Calculations on Cu6 La1 Mg6 (space group Immm) with r2SCAN yield a states at the Fermi level per eV per atom of its element (La 5d) of 1.87, a states at the Fermi level per eV per atom of its element (La 4f) of 0.092 and a states at the Fermi level per eV per atom of its element (Cu 3d) of 0.10.
Calculations on Al4 Ca2 Co1 Ge2 (space group I4/mmm) with r2SCAN yield an electrons per atom (filled shells, Co 3d) of 8.2, a band centre from the Fermi level (filled shells, Co 3d) of -1.61 eV, an electrons per atom (filled shells, Al 3p) of 2.1, a band centre from the Fermi level (filled shells, Al 3p) of -3.83 eV, an electrons per atom (filled shells, Ge 4s) of 1.5 and a band centre from the Fermi level (filled shells, Ge 4s) of -8.36 eV.
With r2SCAN+U, we obtain for NaCoFeF6 (space group P-31c) an electron density of states mass of 26 m_e, an effective density of conduction states at 300 K of 3.2e+21 per cm³, a distance to the next conduction band of its spin of 0.01 eV, a hole density of states mass of 37 m_e, an effective density of valence states at 300 K of 5.7e+21 per cm³ and a distance to the next valence band of its spin of 0.00 eV.
Calculations on Y2RhAuC (space group P4/mmm) with r2SCAN yield a nearest neighbours (Rh–C) of 1.92 Å, a nearest neighbours (Y–C) of 2.49 Å and a nearest neighbours (Y–Au) of 3.15 Å.
Calculations on Ba1 Cd1 F8 Sn2 (space group P2/m) with r2SCAN+rVV10 yield a theoretical least direct gap with spin-orbit coupling of 3.47 eV.
Calculations on La3Ga5SiO14 (space group P3) with HSE06 yield a theoretical least direct gap of 5.54 eV and a theoretical band gap with spin-orbit coupling of 5.54 eV.
Calculations on Mg1 O4 Zn3 (space group Pmn2_1) with r2SCAN yield a mean Bader basin volume (Mg) of 5.0 Å³, a mean Bader basin volume (Zn) of 10.6 Å³ and a mean Bader basin volume (O) of 14.4 Å³.
Calculations on Sc2IrGa3 (space group Fmmm) with r2SCAN yield a mean Bader basin volume (Sc) of 11.0 Å³, a mean Bader basin volume (Ir) of 26.0 Å³ and a mean Bader basin volume (Ga) of 18.3 Å³.
Calculations on Co1 Ni2 Pt8 (space group C2/m) with r2SCAN yield a states at the Fermi level of 0.92 per eV per atom.
With r2SCAN, we obtain for Mg14MnAl (space group P-6m2) a formation energy of 0.03 eV per atom.
With r2SCAN, we obtain for LaNbIr2Al (space group I-4m2) an electrons per atom (filled shells, La 5d) of 2.1, a band centre from the Fermi level (filled shells, La 5d) of -2.61 eV, an electrons per atom (filled shells, La 4f) of 0.2, a band centre from the Fermi level (filled shells, La 4f) of -2.16 eV, an electrons per atom (filled shells, Nb 4d) of 4.2 and a band centre from the Fermi level (filled shells, Nb 4d) of -2.75 eV.
Calculations on La8P3OTe4 (space group R-3m) with r2SCAN+rVV10 yield a colour CIELAB (L*) of 55, a colour CIELAB (a*) of -7, a colour CIELAB (b*) of -5 and a colour CIELAB (C*) of 9.
With r2SCAN, we obtain for Ca5 F12 Li2 (space group C2/m) an electron density of states mass of 0.63 m_e, an effective density of conduction states at 300 K of 1.3e+19 per cm³, a distance to the next conduction band of 1.01 eV, a hole mass of 4.7 m_e, a hole density of states mass of 14 m_e and an effective density of valence states at 300 K of 1.3e+21 per cm³.
With r2SCAN+rVV10, we obtain for KMgZnCl5 (space group C2/c) an electrons per atom (filled shells, K 3p) of 6.0, a band centre from the valence band top (filled shells, K 3p) of -11.00 eV, an electrons per atom (filled shells, Zn 3d) of 10, a band centre from the valence band top (filled shells, Zn 3d) of -4.83 eV, an electrons per atom (filled shells, Cl 3p) of 5.7 and a band centre from the valence band top (filled shells, Cl 3p) of -1.30 eV.
Calculations on Ag(C4H4N2)(NO2) (space group C2/c) with r2SCAN+rVV10 yield a mean Bader basin volume (Ag) of 19.2 Å³, a mean Bader basin volume (C) of 9.0 Å³, a mean Bader basin volume (O) of 14.9 Å³, a mean Bader basin volume (N) of 12.0 Å³ and a mean Bader basin volume (H) of 5.4 Å³.
With r2SCAN+rVV10, we obtain for C10H10CuN2O4 (space group P-1) an electrons per atom (filled shells, N 2p) of 3.3, a band centre from the valence band top (filled shells, N 2p) of -4.36 eV, an electrons per atom (filled shells, H 1s) of 0.6, a band centre from the valence band top (filled shells, H 1s) of -5.83 eV, an electrons per atom (filled shells, Cu 3d) of 9.2 and a band centre from the valence band top (filled shells, Cu 3d) of -2.24 eV.